DFT results

RPBE ΔSCF on r2SCAN+rVV10 geometries predicts that a surface Mo atom (bonded to O and 10 Mo, and to O and C of the adsorbate; 1.1 Å below the adsorbate-free surface's top heavy atom; one of 2 alike) beside intact adsorbed tricarbonyl(2,3-dimethylbutadiene)ruthenium on Mo(110) with half a monolayer of O adsorbed at three-fold hollows in a (2×1) pattern (coverage 0.89 per nm²) (remark: its lab check passed, but had no case like this; at best metastable, as a reacted form is lower) has a core-level Mo 3d5/2 binding energy (from the Fermi level, calibrated to one measured line) of 228.10 eV and a core-level Mo 3d5/2 binding-energy shift (relative to the substrate's own line) of 0.20 eV.